- bare Cu(111) surface, ordered monolayer of the amine C8H19N (R-NH2 → RNH2*, R = octyl), 2-molecule cell, 5.21 molecules/nm²: BEEF-vdW on rev-vdW-DF2 geometries (remark: this kind of calculation missed its lab check; such changes were mostly too negative; not every molecule is bonded to the surface) work function difference (coated minus uncoated) -1.88 eV